thermal ALD of Ru on Ru(10-15) from Ru(PhEt)(chd), then O2, then H2, doses: 10 Pa for 2 s then 100 Pa for 10 s then 100 Pa for 10 s, with 5 s purges, PhEt: ethylbenzene, chd: 1,3-cyclohexadiene by a mean-field microkinetic model on RPBE//rev-vdW-DF2 (worse than guessing on published processes) (remark: this model missed its lab check; every site acts as a step edge in the model; the precursor already loosens a ligand as it lands; the model has no sink for the precursor's carbon, so any that stays limits growth; unlimited, CVD-like growth from an endless supply of gas; not yet steady) -> net Ru loading per cycle at T = 100 °C 72 atoms/nm²
RuSi thermal ALD (RuH2(PF3)4/purge/SiH3N(CH3)2/purge) on RuSi(110) (CsCl-type, Ru/Si-terminated), doses: 10 Pa for 2 s then 100 Pa for 10 s, with 5 s purges by a mean-field microkinetic model on r²SCAN+rVV10//rev-vdW-DF2 (worse than guessing on published processes) (remark: this model missed its lab check; growth from the precursor alone may be false; saturation is unsure, as dense layers rebuild the surface; no growth of RuSi, with solid C favoured; that may be false, as this functional puts deposition too far uphill; the precursor alone deposits more if its residues can form a compound) -> net Ru loading per cycle at T = 400 °C 0.015 atoms/nm², net Si loading per cycle at T = 400 °C 0.022 atoms/nm²